First-principles data

compound & symmetry & case & method & remark & result \\
\hline
wurtzite AlN & P6$_{3}$mc, hexagonal & O in an interstitial position (O$_{i}$), net spin 1 μB at charge -1 and 0 μB at charge -2, in a metastable form at charge -2 & r2SCAN + one-dimensional multiphonon theory with HSE06 coupling & one charge is never the lowest (negative U); one vibration describes it poorly; depends on where the coupling is taken; such values missed their lab check badly, and real capture can be far faster & direct MPE electron capture cross section at 300 K (initial charge -1) 7.6e-18 cm² \\
HfO2 & Pca21 & N on O's site, on the O site with 3 Hf neighbours at a mean 2.10 Å, net spin 1 μB at charge +4 and 0 μB at charge +3 & HISS + one-dimensional multiphonon theory with HSE06 coupling & it has rearranged away from the named sites; one charge is never the lowest (negative U); the repulsion is overstated; such values missed their lab check badly, and real capture can be far faster & hole capture cross section by direct multiphonon emission at 300 K for the defect in charge state +3 8.7e-20 cm² \\
sphalerite-type CdTe & - & substitutional F impurity at the Te site (F$_{Te}$), net spin 1 μB at charge 0 and 0 μB at charge -1 & HISS + one-dimensional multiphonon theory with HSE06 coupling & one charge is never the lowest (negative U); it has rearranged away from the named sites; one vibration describes it poorly; such values missed their lab check badly, and real capture can be far faster & direct MPE electron capture cross section at 300 K (initial charge 0) 7.5e-14 cm² \\
wurtzite ZnO & - & substitutional C impurity at the O site (C$_{O}$), net spin 0 μB at charge +4 and 1 μB at charge +3 & HISS + one-dimensional multiphonon theory with HSE06 coupling & the same atoms are lower as another defect; one charge is never the lowest (negative U); an unsure charge correction; from an extrapolated curve; near or past the s-wave limit, so it only shows fast capture; such values missed their lab check badly, and real capture can be far faster & direct MPE electron capture cross section at 300 K (initial charge +4) 4.4e-12 cm² \\